According to DFT-PBEsol, SiGe3N4O2 in P1 has a bulk modulus B of 90 GPa. According to DFT (r2SCAN), the point defect Si_Ti^{0} in LuTiSi in P4/nmm (24-atom host supercell) has a near-Fermi-level density of states (DOS, window half-width ≈ 0.4 eV) of 0.742 states/eV per atom. According to DFT-PBEsol, a slab model of the (110) surface of SrTe (about 9 Å thick, with barium in place of the outermost strontium) has an average distance from each atom to its closest neighbor of 3.289 Å, a vertical distance between the top and bottom atoms of 7.240 Å and a nearest-neighbor distance between a substituted site and the rest of the film of 3.309 Å. At the SevenNet-0 (machine-learned potential) level, ordered GaAs0.2Sb0.8 in Imm2 shows a softest optical mode frequency at q = 0 (negative if unstable) of 43.68 cm^-1. At the LAK level, a slab model of the (001) surface of ScN (about 11 Å thick, with yttrium in place of the outermost scandium) shows a calculated band gap of 0.62 eV. According to RPBE, the (11-20) In2AlP2As surface in P3m1 (slab thickness = 4.1 Å) has a calculated lowest direct band-gap energy E_dir of 2.132 eV. At the DFT (LDA) level, ordered Ta0.5Nb0.5Te4 in P422 shows a formation energy of -0.29 eV per atom. According to DFT-PBE, La3AlGa2O9 in P-3m1 has a density ρ of 6.891 g cm⁻³, an average distance from each atom to its closest neighbor of 2.086 Å, a lattice parameter a of 5.486 Å, a length of lattice vector c of 6.721 Å, an average distance from Al to its 6 nearest neighbors of 1.895 Å and an average distance from Ga to its 6 nearest neighbors of 1.962 Å.